DFT results

InAlN2 [P3m1, No. 156], +1% uniaxial strain along [0001] by PBE => frequency of the lowest Γ-point optical mode (negative values denote imaginary frequencies) 143.5 cm-1
SnSi2 [Imm2, No. 44] by PBEsol => frequency of the lowest Γ-point optical mode (negative values denote imaginary frequencies) 65.83 cm-1
VWO5 [Pmn21] by SevenNet-l3i5 (machine-learned potential) => frequency of the lowest Γ-point optical mode (negative values denote imaginary frequencies) 32.73 cm-1
tetrachlorotitanium [P2/c, No. 13] by PBE+D3(BJ) => frequency of the lowest Γ-point optical mode (negative values denote imaginary frequencies) 46.26 cm-1, ε∞ (isotropic average) 3.982, mean long-wavelength refractive index 1.995
SrCaSb4O12 [P-31m, No. 162] by MACE-MPA-0 (machine-learned potential) => frequency of the lowest Γ-point optical mode (negative values denote imaginary frequencies) 60.84 cm-1
GaAl2 [P-3m1, No. 164] by PBEsol => frequency of the lowest Γ-point optical mode (negative values denote imaginary frequencies) 69.51 cm-1
LuScIn2N4 [Cm, No. 8] by PET-OMAD-S (machine-learned potential) => frequency of the lowest Γ-point optical mode (negative values denote imaginary frequencies) 121.0 cm-1
SnGeSi8 [R3m, No. 160] by GFN1-xTB (tight binding) => frequency of the lowest Γ-point optical mode (negative values denote imaginary frequencies) 38.94 cm-1
Ruddlesden-Popper distrontium titanate, -1.5% biaxial strain in the (100) plane by rigid-ion Morse (force field) => frequency of the lowest Γ-point optical mode (negative values denote imaginary frequencies) 110.5 cm-1
yttrium monochloride [P-3m1, No. 164] by rVV10 => frequency of the lowest Γ-point optical mode (negative values denote imaginary frequencies) 36.46 cm-1
FeAg [P4/mmm, No. 123], on the lattice of FePt by PBE => frequency of the lowest Γ-point optical mode (negative values denote imaginary frequencies) 178.1 cm-1
zirconium(IV) silicate [Cmmm, No. 65], on the lattice of TiSiO4 by PBE => frequency of the lowest Γ-point optical mode (negative values denote imaginary frequencies) -89.67 cm-1